DFT results

AlTi15O32 in I-4m2, tetragonal; r2SCAN+U (remark: the magnetic order is undecided); largest atomic moment: 0.16 μB; magnetisation: 0.02 T; lead of parallel spins over the best other order: 0.0 meV per magnetic atom
TiGeO4 in I-4m2, tetragonal; r2SCAN (remark: no self-trapped carrier was found); electron self-trapping energy: 0.00 eV
NbMn in Pm-3m, cubic; r2SCAN; shear modulus: 106 GPa; Young's modulus: 277 GPa
HfTa2Co9 in R-3m, rhombohedral; r2SCAN; shear modulus: 84 GPa; Young's modulus: 224 GPa